Simulation summary

reaction of H3PO4 with ZrF3–OZr(OH)3 (model compound for ZrO2) that cleaves the Zr–O linkage in aqueous solution, microsolvated by 3 extra waters, 1 mol/L etchant, metal binds the entering ligand first; r²SCAN-D4/SMD//B3LYP-D4 (remark: this method missed its lab check; includes the metal's uptake of water; the metal may hold too few waters; forms with a further bridge, which can be much lower, were left out); G(INT3) − G(separated reactants) at 25 °C with the bond intact and a new non-water group bound to the metal: -137.2 kJ mol⁻¹; Gibbs free energy of the fourth transition state (Zr-O bond cleavage) relative to the separated reactants at 25 °C: -78.8 kJ mol⁻¹; relative Gibbs energy of the post-reaction complex (25 °C, separated reactants as zero): -89.3 kJ mol⁻¹
low-density amorphous structure of InGaZnO4 at 4.75 grams per cubic centimetre, 96 O atoms, defect-free, melt-quenched sample 7; LAK on r²SCAN geometries (remark: such values missed their lab check; a learned potential made the glass); absolute oxygen-17 quadrupolar coupling C_Q averaged over all oxygen atoms: 3.88 MHz; mean abs(C_Q) of ¹⁷O (66 sites, O–metal CN = 3): 4.40 MHz; mean abs(C_Q) of ¹⁷O (30 sites, O–metal CN = 4): 2.74 MHz
clean Ru(0001), reaction HfCp(OMe)3 → C8H13HfO3* + H* (by C-H scission; HfCp(OMe)3 = (cyclopentadienyl)trimethoxohafnium) at a full inhibitor layer of bis(dimethylamino)dimethylsilane (bound by SiMe2(NMe2)2 → SiC6H17N2* + ½ H2; 1.9 per nm²), simulation cell cross-section 1.57 nm²; optB88-vdW//r²SCAN+rVV10 (remark: not checked against measurements); energy change of reaction from isolated reactants to adsorbed products: -0.25 eV
gaseous GeBr3I, name: tribromoiodogermane; r²SCAN-D4//ωB97X-D3(BJ) (remark: not checked against measurements; probably a little low, as the bonds to iodine come out too short); VEA: 1.59 eV; vertical detachment energy of the anion: 3.33 eV